| Compound | Space group | Theory | net magnetization [Bohr magnetons per atom] |
|---|---|---|---|
| MnWCl₅ | C2/m | r2SCAN+U+rVV10 | 0.00 |
| CsAuS₃ | P2₁/m | PBEsol | 0.00 |
| Tl5Te2Br | I4/mcm | r2SCAN+rVV10 | 0.00 |
| YIrB | Pnma | r²SCAN | 0.00 |
| CsCaCl₃ | R3̄c | r2SCAN+rVV10 | 0.00 |
| LiO₂ | Pnma | r²SCAN | 0.33 |
| Tl₂TeCl₆ | Fm3̄m | r²SCAN | 0.00 |
| ordered Ba₀.₅Sr₀.₅F₂ | Pmn2₁ | r²SCAN | 0.00 |